[DFT (r2SCAN)] baddeleyite (zirconia), C dopant on an O site next to a Ta dopant on a Zr site, charge -1, at a 4-fold site of O, C1 symmetry, local vibrational mode: the only one, mainly a stretch of Ta-C (remark: its lab check passed, but had no case like this): harmonic vibrational wavenumber = 886 1/cm, harmonic frequency with ¹³C substituted for ¹²C at the defect C atom = 858 1/cm
[rev-vdW-DF2] β-Si3N4(0001) (NH2: 6.0 nm⁻², NH: 6.0 nm⁻²), band of the rock of CH3 bonded to N (mixed with the rock of CH3 bonded to C; the higher in wavenumber of 2 such; 3 modes per cell) at the reacting site after the step N-H* + Hf(NEtMe)4 → N-Hf(NEtMe)3* + HNEtMe, 1.5 nm² surface cell (remark: such values missed their lab check in r2SCAN+rVV10; the product may have lower forms): mean harmonic wavenumber weighted by IR intensity = 1193 1/cm
[rev-vdW-DF2] pristine Ru(0001), band of the skeletal bend at B bonded to two F and Ru (mixed with the skeletal bend at Ru bonded to B and 9 Ru; the lower in wavenumber of 2 such; one mode per cell) at the reacting site before the step F* + BF2* → BF3 (earlier: BF3 dissociates at its bond to F), 1.0 nm² surface cell (remark: such values missed their lab check in r2SCAN+rVV10): ω_harm = 409 1/cm
[r²SCAN+rVV10] α-cristobalite SiO2(101) with 4.9 single silanols per nm², band of the O-H stretch of OH bonded to Si (one mode per cell) at the reacting site after the step O-H* + Mo(NtBu)2(NMe2)2 → O-Mo(NtBu)2(NMe2)* + HNMe2, 1.6 nm² cell (remark: such values missed their lab check in r2SCAN+rVV10; the product may have lower forms): ω_harm = 3776 1/cm, band position with Morse anharmonic correction = 3586 1/cm, harmonic wavenumber after deuteration (H → D) = 2750 1/cm
[DFT-PBEsol] Si(001)-2×1 surface without adsorbates, band of the P-H stretch of PH2 bonded to Si (2 modes per cell) at the reacting site after the step PH3(g) → PH2* + H* (at the two atoms of one dimer (bare Si and bare C)), 2.4 nm² surface cell (remark: the product may have lower forms): mean harmonic wavenumber weighted by IR intensity = 2268 1/cm
[DFT-PBEsol] OH-covered monoclinic HfO2(-111) (2.3 terminal OH nm⁻², 2.3 bridging OH nm⁻²), band of the rock of CH3 bonded to Si (mixed with the antisymmetric Si-C stretch of CH3 bonded to Si; the 3rd highest in wavenumber of 3 such; 3 modes per cell) at the reacting site after the step O-H* + SiMe3Cl → O-SiMe3* + HCl, 1.3 nm² surface cell (remark: such values missed their lab check in r2SCAN+rVV10; the product may have lower forms): mean harmonic wavenumber weighted by IR intensity = 657 1/cm
[HSE06 at r²SCAN's lattice] 4H-silicon carbide, Cl dopant on a C site next to antisite Si on the C sublattice, 4H polytype, charge +1, Cs symmetry, local vibrational mode: the 3rd highest of 3, mainly a stretch of Si-Si, in a phonon gap (remark: its lab check passed, but had no case like this; the structure may be metastable in r2SCAN): harmonic vibrational wavenumber = 642 1/cm
[r²SCAN+rVV10] GaN(10-10), with one F on each top Ga and one H on each top N, band of the N-H stretch of hydrogen-bonded NH bonded to three Ga (6 modes per cell), 1.0 nm² surface cell: mean harmonic wavenumber weighted by IR intensity = 3362 1/cm, harmonic wavenumber after deuteration (H → D) = 2456 1/cm
[ωB97X-D3(BJ)] gaseous H2S2, name: disulfane: ω_harm (mode 1 of 6, numbered by increasing wavenumber) = 462 1/cm, ω_harm (mode 2 of 6, numbered by increasing wavenumber) = 554 1/cm, ω_harm (mode 3 of 6, numbered by increasing wavenumber) = 929 1/cm, ω_harm (mode 4 of 6, numbered by increasing wavenumber) = 931 1/cm, ω_harm (mode 5 of 6, numbered by increasing wavenumber) = 2719 1/cm, ω_harm (mode 6 of 6, numbered by increasing wavenumber) = 2721 1/cm
[DFT (r2SCAN)] α-alumina, C dopant on an O site next to a Ga dopant on an Al site, charge -2, C1 symmetry, local vibrational mode: the highest of 2 (remark: its lab check passed, but had no case like this; the structure may be metastable in r2SCAN): harmonic vibrational wavenumber = 1009 1/cm, harmonic frequency with ¹³C substituted for ¹²C at the defect C atom = 976 1/cm
[DFT-PBEsol] AlN(10-10) surface with each top-layer Al capped by one NH2 and each top-layer N by one H, band of the rock of NH2 bonded to Al (3 modes per cell) at the reacting site after the step N-H* + MoO2Cl2 → N-MoO2Cl* + HCl, 0.9 nm² surface cell (remark: the product may have lower forms; less sure, as it couples to atoms that were held): mean harmonic wavenumber weighted by IR intensity = 745 1/cm
[DFT (r2SCAN)] monoclinic IGZO [No. 10], Si dopant on a Ga site, Ga and Zn ordered in rows, charge +1, Cs symmetry, local vibrational mode: the highest of 4, mainly a stretch of O-Si (remark: its lab check passed, but had no case like this): harmonic vibrational wavenumber = 897 1/cm, wavenumber ν̃ in the harmonic approximation (Si-30 replacing Si-28 on the defect's Si site) = 884 1/cm, harmonic vibrational frequency with ¹⁸O substituted for ¹⁶O at an O site 1.64 Å from the defect Si atom = 873 1/cm